DFT results

1. InGa$_{5}$As$_{6}$ (Pmm2), same cell size and shape as InGa$_{5}$P$_{6}$: B3PW91 theoretical electronic band gap 2.13 eV
2. Mg$_{7}$In (Fm-3m): DFT (PBEsol) compression modulus 39 GPa
3. TiFe$_{4}$Au (F-43m): DFT (PBEsol) (remark: doubtful) atomic volume 12.4 Å3/atom
4. LaAgAlIn (F-43m): DFT (PBEsol) compression modulus 67 GPa
5. Ru$_{4}$NiPd$_{3}$P$_{4}$ (P-43m): SevenNet-0 (machine-learned potential) atomic volume 14.4 Å3/atom
6. SrC$_{6}$ (R-3m): hybrid DFT (HSE06) density of electronic states g(E) within roughly 0.2 eV on either side of the Fermi level 0.201 states/eV per atom, Hill shear modulus 97.34 GPa, Young's modulus (Voigt–Reuss–Hill average) 238.9 GPa, second-order elastic constant C$_{11}$ 703.6 GPa, second-order elastic constant C$_{12}$ 96.33 GPa, second-order elastic constant C$_{13}$ 38.03 GPa
7. CsRbAg$_{2}$S$_{2}$ (P4mm): vdW-DF2 compression modulus 23 GPa
8. In2SnSTe2 (P3m1): DFT (LDA) lowest zone-center optical phonon frequency (negative if imaginary) 56.11 cm^-1
9. AgGaPH (P3m1), same cell size and shape as KGaPH: rMS-RPBEl theoretical electronic band gap 0.75 eV
10. Ca4SiGe (R-3m): PET-OMAD-S (machine-learned potential) compression modulus 38 GPa
11. CdHg$_{3}$Se$_{2}$STe (Cm): PET-MAD-S 1.6 (machine-learned potential) isotropic aggregate V$_{S}$ 1.329 km s⁻¹, Debye temperature Θ$_{D}$ from the average sound velocity 143.7 K
12. fluorite-type PtSn2 (Fm-3m), -1.2% biaxial strain in the (110) plane: DFT (PBEsol) lowest zone-center optical phonon frequency (negative if imaginary) 127.4 cm^-1
13. Mg$_{4}$RhAu (P4/mmm): SCAN+rVV10 atomic volume 17.2 Å3/atom
14. ordered GaAs$_{0.8}$Sb$_{0.2}$ (R3m), under an applied pressure of 6 GPa: hybrid DFT (HSE06) atomic volume 22.4 Å3/atom
15. Fe3Pt3Sb2As (P-6): hybrid DFT (HSE06) theoretical electronic band gap 0.00 eV
16. MgAsPN$_{4}$ (Cc): DFT (PBEsol) static dielectric constant 9.9
17. Mn$_{2}$AlGe (I4mm), -1% strain applied along the [110] axis: r²SCAN+rVV10 theoretical electronic band gap 0.00 eV
18. ordered Zn$_{0.5}$Cd$_{0.5}$O (P4/mmm), +2.4% strain applied along the [001] axis: DFT (PBEsol) density of electronic states g(E) within roughly 0.2 eV on either side of the Fermi level 0.082 states/eV per atom, strain energy E$_{s}$ 2.531 meV atom⁻¹, tension-positive uniaxial stress 2.872 GPa
19. methane (I-43m), under an applied pressure of 0.5 GPa: r²SCAN+D4 (remark: doubtful: the pseudopotential, basis or grid may have caused an error) atomic volume 8.2 Å3/atom
20. SnSi$_{2}$ (Imma), -0.75% biaxial strain parallel to (001): GFN1-xTB (tight binding) strain energy E$_{s}$ 0.836 meV atom⁻¹, mean in-plane stress σ$_{∥}$ (positive = tensile) -0.647 GPa
21. HfMnRu2 (P4/mmm), on the lattice of NbMnRu2: hybrid DFT (HSE06) net magnetization 0.89 μB per atom
22. ordered YAs$_{0.75}$Sb$_{0.25}$ (Cmmm): hybrid DFT (HSE06) density of electronic states g(E) within roughly 0.2 eV on either side of the Fermi level 0.068 states/eV per atom, Hill shear modulus 51.81 GPa, Young's modulus (Voigt–Reuss–Hill average) 126.6 GPa, VRH Poisson's ratio 0.222, isotropic aggregate V$_{P}$ 5.067 km s⁻¹, isotropic aggregate V$_{S}$ 3.030 km s⁻¹
23. Al4AsSb3 (I-42m): hybrid DFT (HSE06) atomic volume 27.6 Å3/atom
24. ordered CdS$_{0.25}$Te$_{0.75}$ (R3m): DFT (PBEsol) lowest zone-center optical phonon frequency (negative if imaginary) 23.38 cm^-1
25. AuGeAs$_{2}$ (C2/m), under an applied pressure of 5 GPa: hybrid DFT (HSE06) density of electronic states g(E) within roughly 0.2 eV on either side of the Fermi level 0.256 states/eV per atom, ⟨v$_{F}$⟩ 10.61 10⁵ m/s
26. Cd$_{3}$ZnSTe$_{3}$ (P3m1): DFT (PBEsol) (remark: without LO-TO splitting) ω$_{max}$(Γ) 269 cm^-1
27. CdZn5S4Te2 (Cm): hybrid DFT (HSE06) theoretical E$_{g}$^dir 1.764 eV
28. YSH (P6$_{3}$/mmc), -1% biaxial strain parallel to (11-20): DFT (PBEsol) atomic volume 14.4 Å3/atom
29. Ga$_{2}$AlNP$_{2}$ (Imm2), under an applied pressure of 4 GPa: rSCAN theoretical E$_{g}$^dir 0.844 eV
30. Ca$_{2}$Ag$_{8}$ZnHg (P-6m2): DFT (r2SCAN) lowest zone-center optical phonon frequency (negative if imaginary) 34.10 cm^-1
31. Sc$_{2}$Co$_{3}$Ir (R-3m): PBEsol+DMFT theoretical electronic band gap 0.00 eV
32. PdNiSi2 (P4/mmm): DFT (r2SCAN) resistivity–mean free path product in the basal plane 10.36 10⁻¹⁶ Ω m², c-axis resistivity–mean free path product 10.23 10⁻¹⁶ Ω m²